RPBE//rev-vdW-DF2 predicts that the reaction SiH4* → SiH3* + H* on Si-terminated tetragonal WSi2(112) precovered with 14.5 O per nm² (1.24 nm² cell) (remark: the surface itself rearranges; the layer rearranges into a lower form than its reference; the layer has a lower arrangement that the search missed; the barrier may be too high, as the path starts above the reactants' lowest state; the layer rearranges into a higher form than its reference, and a lower one may exist; may include a further rebuilding of the surface) has a reverse E$_a$ relative to isolated adsorbed products of 2.36 eV.
r2SCAN+rVV10//rev-vdW-DF2 gives the reaction NiCp(NO)* → Ni(cyclo[CCHCHCHCH])(NO)* + H* on Ni-terminated δ-Ni2Si(100) (axes b < a < c) precovered with 15.3 Si per nm² (1.05 nm² cell) (remark: the same calculation in rev-vdW-DF2 missed its lab check on clean surfaces' barriers; the surface itself rearranges; an adsorbed state may be short-lived; a lower path, on which other bonds change too, may exist) a reverse E$_a$ relative to isolated adsorbed products of 2.62 eV.
RPBE//rev-vdW-DF2 gives the loss of one O atom from adsorbed MoO$_2$ to the Mo(110) surface, leaving MoO* and O*, at a carbon precoverage of 7.1 atoms per nm² (1.12 nm² cell) (remark: the surface itself rearranges; the layer rearranges into a higher form than its reference, and a lower one may exist; the layer rearranges into a lower form than its reference; the layer has a lower arrangement that the search missed; the search may have missed a lower arrangement of the layer; may include a further rebuilding of the surface) a reverse E$_a$ relative to isolated adsorbed products of 1.81 eV.
RPBE//rev-vdW-DF2 predicts that SiH$_2$I$_2$* → SiH$_2$I* + I* on Si-precovered Co/Si-terminated CoSi(100) (13.7 Si/nm²) (1.17 nm² cell) has a reverse E$_a$ relative to isolated adsorbed products of 2.05 eV and an apparent activation barrier, referenced to the gas-phase reactant of 0.81 eV.
rev-vdW-DF2 predicts that Si$_2$H$_6$* dissociation into SiH$_3$SiH$_2$* and H* on the Si-terminated (112) surface of tetragonal MoSi$_2$ with 5.6 preadsorbed I atoms per nm² (1.24 nm² cell) (remark: this method missed its lab check on clean surfaces' barriers; the surface itself rearranges; the layer rearranges into a higher form than its reference, and a lower one may exist; the barrier may be far too high, as the path may not begin at the reactant's lowest pose; the search may have missed a lower arrangement of the layer) has a reverse E$_a$ relative to isolated adsorbed products of 0.80 eV.
RPBE//rev-vdW-DF2 gives SiH$_3$Cl* → SiH$_2$Cl* + H* on Co-precovered, Si-terminated CoSi$_2$(111) (5.4 Co/nm²) (1.12 nm² cell) (remark: DFT didn't follow the whole path) a reverse E$_a$ relative to isolated adsorbed products of 0.37 eV and an apparent activation barrier, referenced to the gas-phase reactant of -1.42 eV.
RPBE//rev-vdW-DF2 predicts that the reaction HI* → H* + I* on Si-terminated TaSi$_2$(10$\bar{1}$2) precovered with 7.9 Si per nm² (1.53 nm² cell) (remark: the surface itself rearranges) has a reverse E$_a$ relative to isolated adsorbed products of 1.16 eV.
r2SCAN+rVV10//rev-vdW-DF2 gives the reaction CH$_3$CCCCH$_2$* → CH$_3$CC* + CH$_2$C* on the Al/Rh termination of RhAl(110) precovered by AlCl at 4.9 per nm² (1.01 nm² cell) (remark: the same calculation in rev-vdW-DF2 missed its lab check on clean surfaces' barriers) a reverse E$_a$ relative to isolated adsorbed products of 1.24 eV and a coverage-induced shift of the transition-state energy from its clean-surface value, both relative to the gas phase of 0.78 eV.